Computed values

| Crystal | Symmetry | System | Method | Remark | Ionization energy [eV] |
|---|---|---|---|---|---|
| KCaBr$_{3}$ | R$\bar{3}$ | (0001) surface plane, film thickness 14.3 Å | WC | - | 7.52 |
| MgAg$_{2}$SiSSe$_{3}$ | Cm | (010) surface plane, film thickness 16.2 Å | SCAN+rVV10 | - | 5.93 |
| Ga$_{2}$Al$_{2}$AsSb$_{3}$ | Cm | (010) surface plane, film thickness 10.7 Å | rMS-RPBEl | - | 4.74 |
| SrH$_{4}$N$_{2}$ | I4$_{1}$/amd | (110) surface plane, film thickness 5.8 Å | mTASK | - | 4.13 |
| CsAuSe$_{2}$S | C2/c | (001) surface plane, film thickness 10.6 Å | DFT-PBEsol | - | 4.90 |
| Sr$_{2}$ZnPBi | Cmc2$_{1}$ | (100) surface plane, film thickness 8.8 Å | r2SCAN+rVV10 | - | 3.56 |
| Bi$_{2}$Sb$_{4}$STe$_{8}$ | Cm | ultrathin sheet, 2-layer | DFT (LDA) | - | 5.15 |
| Fr2NaAlCl6 | Fm-3m | (110) surface, 7.3 Å film | hybrid DFT (HSE06) | - | 7.41 |
| Ga$_{2}$TeS | P6$_{3}$mc | ultrathin sheet, 4-layer | r2SCAN+D3(BJ) | doubtful | 3.75 |
| Cs$_{2}$CuAuI$_{6}$ | I4/mmm | (100) surface plane, film thickness 12.1 Å | hybrid DFT (HSE06) | - | 6.25 |
| Hg3ZnSe2Te2 | R3m | (11-20) surface, 6.6 Å film | DFT (r2SCAN) | - | 5.39 |
| BaSrW$_{2}$O$_{8}$ | I$\bar{4}$m2 | (100) surface plane, film thickness 7.8 Å | vdW-DF3-opt1 | - | 7.38 |
| LuCuO2 | R-3m | (11-20) surface, 3.4 Å film | r2SCAN+rVV10 | - | 4.95 |
| SiSn | P6$_{3}$mc | (11$\bar{2}$0) surface plane, H-capped slab of thickness 6.3 Å | DFT (LDA) | - | 5.08 |
| In$_{5}$NAs$_{3}$Sb | R3m | (11$\bar{2}$0) surface plane, film thickness 4.2 Å | r2SCAN+SOC | - | 5.40 |
| Sn$_{5}$S$_{8}$Se$_{2}$ | C2/m | ultrathin sheet, 1L | rVV10 | - | 6.35 |
| InGa$_{3}$Se$_{3}$S | - | ultrathin sheet | DFT (LDA) | - | 6.09 |
| Hf$_{2}$TiO$_{6}$ | P4$_{2}$/mnm | (001) surface plane, film thickness 18.7 Å | r2SCAN+D3(BJ) | - | 5.07 |
| Na$_{2}$Cu$_{2}$ZrS$_{4}$ | C2/m | (001) surface plane, film thickness 13.0 Å | HSE12s | - | 3.36 |
| KZnP | P6$_{3}$/mmc | (11$\bar{2}$0) surface plane, film thickness 6.1 Å | DFT-PBEsol | - | 4.01 |
| vacancy-ordered double perovskite K$_{2}$TiCl$_{6}$ | Fm$\bar{3}$m | (111) surface plane, film thickness 16.9 Å | HISS | - | 8.27 |
| Be3ZnO4 | I-42m | (100) surface, 8.0 Å film | DFT-PBEsol | - | 6.87 |
| Mg$_{2}$Pb$_{2}$SnS$_{5}$ | R$\bar{3}$m | (11$\bar{2}$0) surface plane, film thickness 3.9 Å | TASK | - | 5.37 |
| Pb$_{7}$Se$_{6}$Te | C2/m | (001) surface plane, film thickness 9.6 Å | r2SCAN+SOC | - | 4.65 |